Computed values

| compound | case | functional | remark | result |
|---|---|---|---|---|
| hydroxylated m-HfO2(-111) with 2.3 terminal and 2.3 bridging OH groups per nm² | band of the antisymmetric Hf-O stretch of O bonded to three Hf and Mo (mixed with the symmetric Mo-F stretch of F bonded to Hf and Mo; the 2nd highest in wavenumber of 3 such; one mode per cell) at the reacting site after the step O-MoF5* + H2O → O-MoF4(OH)* + HF (earlier: MoF6 binds at O-H and loses F as HF), computational cell 1.3 nm² in area | GGA-PBEsol | such values missed their lab check in r2SCAN+rVV10; other bonds also changed, which the equation doesn't show; the product may have lower forms | harmonic wavenumber 525 cm-1 |
| α-cristobalite SiO2(101) slab bearing 4.9 single silanols (≡Si-OH) per square nanometer of surface | band of the symmetric C-H stretch of CH3 bonded to C (one mode per cell) at the reacting site after the step O-SiMe3* + ZnEt2 → O-ZnEt* + SiMe3Et (earlier: SiMe3(NMe2) binds at O-H and loses NMe2 as HNMe2), computational cell 1.6 nm² in area | rev-vdW-DF2 | such values missed their lab check in r2SCAN+rVV10; the product may have lower forms | harmonic wavenumber 2928 cm-1 |
| pristine Mo(110) | band of the bend of NH bonded to C and two Mo (the 2nd highest in wavenumber of 3 such; one mode per cell) at the reacting site after the step aniline → NHPh* + H* (aniline dissociates at a bond to H), computational cell 1.1 nm² in area | r2SCAN+rVV10 | such values missed their lab check in r2SCAN+rVV10; the product may have lower forms | harmonic wavenumber 769 cm-1 |
| α-gallium nitride | germanium substitutional on gallium adjacent to a phosphorus substitutional on nitrogen, charge +1, Cs symmetry, local vibrational mode: the 2nd highest of 3, in a phonon gap | r²SCAN | its lab check passed, but had no case like this | harmonic wavenumber 470 cm-1 |
| bare silicon (001) surface with a 2×1 reconstruction | band of the Ge-Si stretch of SiH2 bonded to Cl and Ge (one mode per cell) at the reacting site after the step SiH3Cl(g) → SiH2Cl* + H* (at neighbouring atoms of two dimers in one row (bare Si and bare Ge)), computational cell 2.4 nm² in area | r2SCAN+rVV10 | the product may have lower forms | harmonic wavenumber 355 cm-1; harmonic wavenumber with D in place of H 342 cm-1 |
| β-Si3N4(0001) with surface densities of 6.0 nm⁻² for NH2 and 6.0 nm⁻² for NH | band of the twist of NH2 bonded to Hf and Si (mixed with the rock of NH2 bonded to Si; the higher in wavenumber of 2 such; one mode per cell) at the reacting site after the step N-H* + N-Hf(NH2)3* → (N)2Hf(NH2)2* + NH3 (earlier: HfCl4 binds at N-H and loses Cl as HCl, then NH3 replaces the grafted group's Cl with NH2, releasing HCl (three times)), computational cell 1.5 nm² in area | rev-vdW-DF2 | such values missed their lab check in r2SCAN+rVV10; the product may have lower forms | harmonic wavenumber 951 cm-1 |
| theta-alumina | nitrogen substitutional on oxygen adjacent to a hydrogen interstitial defect, charge 0, at a 3-fold site of O, Cs symmetry, local vibrational mode: the 2nd highest of 2, a bend or wag of H across its bond to N | r²SCAN | may lie within the host's longitudinal optical band | harmonic wavenumber 1012 cm-1; harmonic wavenumber (¹⁵N in place of ¹⁴N at the defect's N) 1007 cm-1 |
| AlN(10-10) with NH2 and H coadsorbed one per site on all first-layer Al and N atoms respectively | band of the rock of CH3 bonded to C (mixed with the rock of CH3 bonded to N; the higher in wavenumber of 2 such; 2 modes per cell) at the reacting site after the step N-H* + Hf(NEtMe)4 → N-Hf(NEtMe)3* + HNEtMe, computational cell 0.9 nm² in area | GGA-PBEsol | the product may have lower forms | harmonic wavenumber (intensity-weighted mean) 1051 cm-1 |